{"compound": "ZnGaInO₄", "space_group": "No. 10", "system": "Si–Li defect pair (Si_Ga–Li_Zn), Ga and Zn ordered in rows, charge +1, spin 1/2, about C1 symmetry, nucleus: Si with 4 O at 1.64 to 1.68 Å, part of the defect, 5.08 Å from the atom with the most spin", "method": "r2SCAN on HSE06 geometries", "remark": "the isotropic part lacks core polarization", "²⁹Si isotropic hf coupling (Axx + Ayy + Azz)/3 [MHz]": 0.08, "anisotropic HF interaction constant b for ²⁹Si (defined by A∥ = a + 2b) [MHz]": -0.09}
{"compound": "SiO2", "system": "recoiling O atom, α-quartz structure, bonded to 2 Si, 180-atom cell at 0 K, kicked about 3° off [000-1], 45° from pointing at a bonded neighbour, on a line that passes 1.2 Å from the Si atom 1.1 Å ahead", "method": "r2SCAN molecular dynamics", "remark": "this method missed its lab check in oxides", "threshold displacement energy for any permanent damage [eV]": 19.7, "threshold displacement energy for Frenkel pair formation (not necessarily involving the struck atom) [eV]": 19.7}
{"compound": "Ru", "space_group": "No. 225", "system": "Ga_Ru at the (111) intrinsic stacking fault", "method": "PBEsol on rescaled r2SCAN geometries (VASP)", "remark": "not checked against measurements; the reference site may not be converged", "ΔE_seg (site adjacent to the fault plane, nearest position, negative = segregation favored) [eV]": 0.401, "E_seg at the most stable site near the fault, negative for binding [eV]": -0.073}
{"compound": "baddeleyite-type HfO₂", "system": "substitutional Au on the Hf site, +2 charge state, S = 1/2, symmetry close to C1", "method": "PBEsol on HSE06 geometries", "integrated spin density summed over all Au sites [electrons]": 0.00, "integrated spin density summed over all Hf sites [electrons]": -0.03, "integrated spin density summed over all O sites [electrons]": 1.03}